Simulation summary

We ran HSE on wurtzite ZnS (P63mc) (+1.2% uniaxial strain along [11-20]) and found that its computed band-gap energy is 3.26 eV. Measurements on unstrained ZnS (2H, P63mc) find a band gap of 3.91 eV (2 K, gap at Gamma).
We ran PBEsol+DMFT on Ge3 Si1 V1 W1 (Amm2) and found that its max. long-lived d moment (PM state) is 0.256 Bohr magnetons, its largest instantaneous d-shell magnetic moment is 1.859 Bohr magnetons and its mass enhancement m*/m is 1.192.
When Cs2SiS3 (C2/m) (-2.25% uniaxial strain along [010], other dimensions held) is calculated with HSE, the computed band-gap energy is 4.02 eV.
We ran rev-vdW-DF2 on CsTlGeCl5Br (Imm2) and found that its computed minimum direct band gap is 1.166 eV.
We ran GGA-PBEsol on Ge4 S2 Se1 Te1 (Cm) and found that its lowest q = 0 optical phonon frequency ν$_{opt}$ (minus sign if imaginary) is 57.63 1/cm.
When Co3 Cu1 Ta2 (R$\bar{3}$m) is calculated with HSEsol, the computed band-gap energy is 0.00 eV.
When W8NbMo (P-1) (-4.5% biaxial strain in the (001) plane) is calculated with r2SCAN+SOC, the mean density of states in a window of roughly ±0.2 eV centred on E$_F$ is 0.412 states/eV per atom.
When O6 Sb1 Sc1 Sr2 (C2/m) is calculated with HSE, the electron effective mass is 0.58 m_0.